Calculated properties

With SOGGA, we obtain for Al2GeSe (I-42d) a harmonic average of the effective mass of holes over crystal directions of 0.513 m0.
With DFT (PBEsol), we obtain for Al4As3CdSbSe (Pm) a harmonic average of the effective mass of holes over crystal directions of 0.267 m0, a median optical excitation energy of 4.060 eV and a mixing energy relative to CdAl4As4Se and CdAl4Sb4Se in the R3m structure of 12.57 meV per atom.
With rMGGAC, we obtain for Br3IPdRb2 (Amm2) (remark: doubtful) a harmonic average of the effective mass of holes over crystal directions of 2.993 m0.
With DFT-LDA, we obtain for HfMg3N6Ti2 (C2/m) a harmonic average of the effective mass of holes over crystal directions of 0.411 m0.
Calculations on Cd3STe3Zn (R3m) with r2SCAN meta-GGA yield a harmonic average of the effective mass of holes over crystal directions of 0.231 m0.
Calculations on Gd2O5Zr (Cmcm) with r2SCAN meta-GGA yield a harmonic average of the effective mass of holes over crystal directions of 1.610 m0 and a maximum site-projected spin moment of 6.749 μB.
Calculations on Na2SSb2Se3 (Pm) with DFT (PBEsol) (remark: doubtful) yield a harmonic average of the effective mass of holes over crystal directions of 0.842 m0.
With DFT-LDA, we obtain for Ga5InS4Se2 (Cm) a harmonic average of the effective mass of holes over crystal directions of 0.337 m0.
Calculations on cesium dibromoiodate(I) (R-3m) with r2SCAN meta-GGA (remark: doubtful) yield a harmonic average of the effective mass of holes over crystal directions of 1.449 m0.
Calculations on GaInSe2Te2Zn (C2) with DFT (PBEsol) yield a harmonic average of the effective mass of holes over crystal directions of 0.194 m0.
With r2SCAN meta-GGA, we obtain for Al5As3P2 (C2) a harmonic average of the effective mass of holes over crystal directions of 0.309 m0.
Calculations on CdPb4S3Se2 (R3m) with EV93 yield a harmonic average of the effective mass of holes over crystal directions of 0.271 m0.